The band of the O-H stretch of OH bonded to Si (one mode per cell) at the reacting site after the step O-H* + MoO2Cl2 → O-MoO2Cl* + HCl on OH/Si(111) at 1 ML coverage (one OH atop each surface Si) (1.2 nm² per periodic cell) was studied in r2SCAN+rVV10 (remark: an idealized termination; the product may have lower forms), where its harmonic normal-mode frequency equals 3753 cm^-1, its fundamental frequency in the Morse oscillator model equals 3563 cm^-1 and its harmonic frequency ω of the deuterated analog (D for H) equals 2732 cm^-1.